First-principles data

Task: estimate the r²SCAN result for tetragonal IrPdPt2 (No. 123).
Answer: Ir spin moment magnitude (with SOC) 0.13 Bohr magnetons, Pd spin moment magnitude (with SOC) 0.06 Bohr magnetons, Pt spin moment magnitude (with SOC) 0.06 Bohr magnetons and total spin magnetic moment with spin-orbit coupling 0.30 μB per formula unit

Task: estimate the r²SCAN result for monoclinic TiAu6Al (No. 12).
Answer: Ti spin moment magnitude (with SOC) 0.30 Bohr magnetons

Q: What does r²SCAN give for orthorhombic NpTa3O10 (No. 70)?
A: The Np spin moment magnitude (with SOC) is 1.54 Bohr magnetons.

Q: What does r2SCAN+U+rVV10 give for triclinic Tl2PbFeBr6 (No. 2)?
A: The Fe spin moment magnitude (with SOC) is 3.61 Bohr magnetons.

Task: estimate the r²SCAN result for orthorhombic NiPdPtAl (No. 47).
Answer: Ni spin moment magnitude (with SOC) 0.65 Bohr magnetons and total spin magnetic moment with spin-orbit coupling 0.79 μB per formula unit

Q: What does r²SCAN give for orthorhombic CrIr3 (No. 59)?
A: The Cr spin moment magnitude (with SOC) is 2.19 Bohr magnetons and the Ir spin moment magnitude (with SOC) is 0.20 Bohr magnetons.

Task: estimate the r2SCAN+rVV10 result for CsAgPuTe3 (Cmcm).
Answer: Pu spin moment magnitude (with SOC) 4.35 Bohr magnetons

Q: What does r2SCAN+rVV10 give for monoclinic BiMnSe3 (No. 11)?
A: The Mn spin moment magnitude (with SOC) is 3.92 Bohr magnetons and the total spin magnetic moment with spin-orbit coupling is 3.98 μB per formula unit.